DFT results

compound  space group  theory  DOS near E_F (about ±0.4 eV) [states/eV per atom]
CaPtAl4  P21/m  r²SCAN+SOC  0.296
Ba2SnAl  Cm  vdW-DF  0.575